thermal ALD of TiSi₂ by sequential TiI₄ and then Si₃H₈ exposures on Si/Ti-terminated C54-type TiSi₂(131) (axes ordered a < b < c), doses: 10 Pa for 2 s then 100 Pa for 10 s, with 5 s purges
functional: a mean-field microkinetic model on RPBE//rev-vdW-DF2 (worse than guessing on published processes)
remark: this model missed its lab check; some by-products' volatility is assumed; self-limited growth
net Si loading per cycle at T = 300 °C: 2.4 atoms/nm²
net Ti loading per cycle at T = 300 °C: 1.2 atoms/nm²

thermal ALD of NiSi on Ni/Si-terminated NiSi(111) from Ni(iPr-dad)2, then SiHCl3, then H2, doses: 10 Pa for 2 s then 100 Pa for 10 s then 100 Pa for 10 s, with 5 s purges, iPr-dad: 1,4-diisopropyl-1,4-diazabutadiene
functional: a mean-field microkinetic model on r2SCAN+rVV10//rev-vdW-DF2 (worse than guessing on published processes)
remark: this model missed its lab check; growth from the precursor alone may be false; the model has no sink for the precursor's carbon, so any that stays limits growth; some by-products' volatility is assumed; no growth of NiSi, with solid Si3N4 favoured; that may be false, as this functional puts deposition too far uphill
net Si loading per cycle at T = 100 °C: 0.00 atoms/nm²

thermal ALD of WSi2 on Si-terminated tetragonal WSi2(112) from WCl5, then SiH4, doses: 10 Pa for 2 s then 100 Pa for 10 s, with 5 s purges
functional: a mean-field microkinetic model on r2SCAN+rVV10//rev-vdW-DF2 (worse than guessing on published processes)
remark: this model missed its lab check; some by-products' volatility is assumed; saturation is unsure, as dense layers rebuild the surface; no growth of WSi2; that may be false, as this functional puts deposition too far uphill; the amount may depend on the film's assumed reach
net Si loading per cycle at T = 300 °C: 0.00 atoms/nm²

Ti₅Si₃ film grown by thermal ALD from sequential TiCl₄ and SiH₃CH₃ exposures, in that order, on Si/Ti-terminated Ti₅Si₃(0001), doses: 10 Pa for 2 s then 100 Pa for 10 s, with 5 s purges
functional: a mean-field microkinetic model on r2SCAN+rVV10//rev-vdW-DF2 (worse than guessing on published processes)
remark: this model missed its lab check; saturation is unsure, as dense layers rebuild the surface; no growth of Ti5Si3, with solid TiC favoured; that may be false, as this functional puts deposition too far uphill
net Si loading per cycle at T = 200 °C: 0.00 atoms/nm²
net Ti loading per cycle at T = 200 °C: 0.00 atoms/nm²
net Si loading per cycle at T = 300 °C: 0.00 atoms/nm²
net Ti loading per cycle at T = 300 °C: 0.00 atoms/nm²

thermal ALD of ZrSi2 on Si-terminated ZrSi2(021) (axes c < a < b) from ZrCpCl3, then SiH4, doses: 10 Pa for 2 s then 100 Pa for 10 s, with 5 s purges
functional: a mean-field microkinetic model on rev-vdW-DF2 (worse than guessing on published processes)
remark: this model missed its lab check; the model has no sink for the precursor's carbon, so any that stays limits growth; no growth of ZrSi2, with solid SiC favoured; that may be false, as this functional puts deposition too far uphill
net Si loading per cycle at T = 100 °C: 0.00 atoms/nm²
net Zr loading per cycle at T = 100 °C: 0.00 atoms/nm²
net Si loading per cycle at T = 200 °C: 0.00 atoms/nm²
net Zr loading per cycle at T = 200 °C: 0.00 atoms/nm²
net Si loading per cycle at T = 300 °C: 0.0072 atoms/nm²
net Zr loading per cycle at T = 300 °C: 0.00 atoms/nm²

thermal ALD of TiSi on Si-terminated TiSi(210) (axes b < c < a) from Ti(CH3)2Cp2, then SiH3CH3, doses: 10 Pa for 2 s then 100 Pa for 10 s, with 5 s purges
functional: a mean-field microkinetic model on r2SCAN+rVV10//rev-vdW-DF2 (worse than guessing on published processes)
remark: this model missed its lab check; growth from the precursor alone may be false; the model has no sink for the precursor's carbon, so any that stays limits growth; no growth of TiSi, with solid C favoured; that may be false, as this functional puts deposition too far uphill; not yet steady
net Si loading per cycle at T = 100 °C: 0.014 atoms/nm²
net Ti loading per cycle at T = 100 °C: 0.00 atoms/nm²